DFT results

rhombohedral Zn₂CdMgS₄ (R3m), -0.75% equibiaxial strain in (0001) by PET-OMAD-S (machine-learned potential) => atomic volume 21.2 Å3/atom
Nb2C (P-3m1) by vdW-DF2 => density of states N(E) averaged over approximately EF ± 0.2 eV 0.423 states/eV per atom, average Fermi velocity 2.928 10⁵ m/s
monoclinic PdCaSi (P2₁/c) by r²SCAN => calculated Eg 0.00 eV
Hg7S5SeTe (R3m) by Stillinger-Weber (force field) => elastic modulus C44 19.11 GPa, Poisson's ratio νH in the Hill approximation 0.349, polycrystalline P-wave velocity 3.341 km s⁻¹, vt (polycrystal) 1.608 km s⁻¹, Debye temperature ΘD from the average sound velocity 180.4 K
monoclinic GaAsO₄ (P2₁/c), at the lattice parameters of ScAsO₄ by r²SCAN => incompressibility 141 GPa
tetragonal Ga₂ZnGeO₆ (P4/mmm) by PBEsol => formation enthalpy -0.79 eV per atom
hexagonal Ir₃PuB₂ (P6/mmm) by r²SCAN => net spin moment 0.88 μB/atom
orthorhombic Mo₂Re₂TaTi (Imm2), under an applied pressure of 10 GPa by MS-PBEl => density of states N(E) averaged over approximately EF ± 0.2 eV 1.042 states/eV per atom
orthorhombic RuCo₃Ni₂Si₄ (Fmm2) by PBEsol => formation enthalpy -0.50 eV per atom
cubic AgBC₄P₄ (P4̄3m) by HSE03 => calculated direct gap Eg,dir 3.869 eV, median photon energy of the optical transitions 5.525 eV
Ni2Cu2InSb (P-6m2) by PBEsol => formation enthalpy -0.04 eV per atom
GaMo₂C MAX phase (P6₃/mmc) by HSE06 => density of states N(E) averaged over approximately EF ± 0.2 eV 0.433 states/eV per atom
tetragonal Al₃AgBa (I4mm) by r²SCAN => calculated Eg 0.00 eV
triclinic C₆H₈B₂O₄ (P1̄), +1.2% equibiaxial strain in (010) by r²SCAN+D4 => conduction-band effective mass 1.68 m_e
tetragonal CdZnLa₄As₈ (I4̄2m) by PBEsol => atomic volume 23.8 Å3/atom
MgCdRh8Zn4Si2 (I4/mmm) by r²SCAN => atomic volume 13.6 Å3/atom
orthorhombic AlCuTe₂ (Pmn2₁) by SG4 => incompressibility 56 GPa
orthorhombic Al₈Pt₂Rh₃Ir₃ (Fmm2), Fmm2 chemical order, 71% hetero-pairs by rev-vdW-DF2 (remark: doubtful: it includes the strain energy of another functional's geometry) => E_rel (reference: Fmm2 ordering, 57% unlike pairs) -5.317 meV/atom
tetragonal SnIn₄Au₃ (P4mm) by PBEsol => atomic volume 21.7 Å3/atom
monoclinic Pt₅Pd (C2/m), uniaxial [010] strain of -2.25% by r²SCAN => unit cell dimension a 12.26 Å, unit-cell edge length b 2.717 Å, lattice parameter c 5.605 Å, density 19.76 g/cm³, average nearest-neighbor distance ⟨dNN⟩ 2.717 Å, shortest Pt–neighbor distance in the first coordination shell 2.717 Å
InGeTe2 (Fd-3m) by WC => calculated Eg 0.00 eV
triclinic C₁₂H₂₄As₂Te₂ (P1̄) by PET-OMAD-S+D3(BJ) (machine-learned potential) => atomic volume 10.1 Å3/atom
tetragonal PbBeN₂ (I4̄2d) by r²SCAN => calculated Eg 0.51 eV
monoclinic W₂HfN₃ (P2₁/m) by r²SCAN => atomic volume 10.6 Å3/atom
monoclinic C₆H₆N₂OS₂ (P2₁) by rVV10 => reciprocal of the direction-averaged inverse hole effective mass 3.911 m_e
Sr3Ge2O7 (I4/mmm), -3% uniaxial strain along [110] by r²SCAN => conduction-band effective mass 0.37 m_e
Sr3MnFeO7 (Cmcm) by PBEsol (remark: not the ground state) => density of states N(E) averaged over approximately EF ± 0.4 eV 0.251 states/eV per atom, spin polarization near the Fermi level -9.55 %, Voigt–Reuss–Hill shear modulus 80.11 GPa, VRH-averaged elastic modulus E 201.0 GPa, maximum local spin moment 2.658 μ_B, energy relative to the ordered I4mm structure 5.704 meV/atom
orthorhombic RuCr₃Mo₂Mn₂ (Pmmm), under an applied pressure of 6 GPa by BEEF-vdW (remark: doubtful) => net spin moment 0.40 μB/atom
BaAlSiF (P4/nmm) by PET-MAD-S 1.6 (machine-learned potential) => Voigt–Reuss–Hill shear modulus 32.19 GPa, VRH-averaged elastic modulus E 80.17 GPa, elastic modulus C11 105.5 GPa, elastic modulus C12 29.63 GPa, elastic modulus C13 35.88 GPa, elastic modulus C33 66.93 GPa
CuAuAgIn (Pmm2) by PBEsol (remark: doubtful) => real part of the complex refractive index at 589 nm 1.205, real part of the complex refractive index at 193 nm 1.213
NbAuAl (P63/mmc) by HSE06 => elastic modulus C33 263.9 GPa, elastic modulus C44 79.92 GPa, Poisson's ratio νH in the Hill approximation 0.297, polycrystalline P-wave velocity 5.153 km s⁻¹, vt (polycrystal) 2.771 km s⁻¹, Debye temperature ΘD from the average sound velocity 360.9 K
Cs2AgBiBr6 (Fm-3m), +2.4% biaxial strain in the (001) plane by LDA => atomic volume 34.8 Å3/atom